First-principles data

Compound & Symmetry & Theory & Formation energy from the elements [eV per atom] \\
\hline
ZnHgMgSSe$_{2}$ & #9 & PET-OMat-S+D3(BJ) (machine-learned potential) & -0.7 \\